DFT results

optB88-vdW gives a substitutional boron impurity (B_C) in carbon (C) [Fmmm] (1 in 64) a calculated HOMO-LUMO energy gap ΔE_HL of 0.000 eV.
DFT (PBEsol) gives a neutral sulfur self-interstitial (S_i) in ordered SnS1.5Se0.5 [Ima2] (24-atom cell) a calculated HOMO-LUMO energy gap ΔE_HL of 0.156 eV.
DFT (PBEsol) gives a germanium dopant on an antimony site (Ge_Sb) (next to 2 Ga and 2 In) in AlGa2InSb4 [Pmm2] (1 in 16) a calculated HOMO-LUMO energy gap ΔE_HL of 0.000 eV.
BLYP gives a neutral vacancy on the germanium sublattice (V_Ge) in ordered Sn0.125Si0.375Ge0.5 [P-43m] (32-atom cell) a calculated HOMO-LUMO energy gap ΔE_HL of 0.000 eV.